First-principles data

With vdW-DF-cx, we obtain for AlIrTa (space group P-62m) a computed band gap Eg of 0.00 eV.
With mBEEF, we obtain for AlCuNi₂ (space group I4/mmm) a cell volume per atom of 11.1 Å³/atom.
With r2SCAN+D3(BJ), we obtain for Mo₄Se₅STe₂ (space group P1) an orientationally averaged effective hole mass (harmonic average) of 1.038 m₀.
With GGA-PBEsol, we obtain for SnCuY (space group P6₃mc) (remark: without LO-TO splitting) a top zone-centre optical mode of 196 1/cm.